DFT results

formula	space group	method	result
BaAs$_{2}$O$_{6}$	P$\bar{3}$1m, no. 162	DD-r2SCANH with spin-orbit coupling	difference between the lowest direct and fundamental band gaps (E$_{dir}$ − E$_{g}$) in DD-r2SCANH 0.28 eV
In5As3S3	Pmm2	r2SCAN+rVV10 with the gap of HSE06, with independent particles	maximum principal long-wavelength index of refraction 2.86; oscillator energy in the single-oscillator model of refractive index dispersion 3.2 eV
Ti$_{2}$Tc$_{3}$	I4/mmm, no. 139	G0W0@r2SCAN	τ$_{e}$ at 2 eV (G₀W₀) 12.23 fs; electron inelastic mean free path λ at 2 eV in the G0W0 approximation 3.0 nm; electron inelastic mean free path λ at 5 eV in the G0W0 approximation 1.1 nm; G0W0 quasiparticle lifetime of holes 2 eV below the Fermi level 8.9 fs; inelastic scattering length of holes at 2 eV in the G0W0 approximation 2.5 nm
Ca7Bi3O2	Cmmm	r2SCAN+rVV10	density 5.30 g cm⁻³; energy relative to competing phases 114 meV atom⁻¹; cohesive energy 4.10 eV atom⁻¹; N(E$_{F}$) 0.32 per eV per atom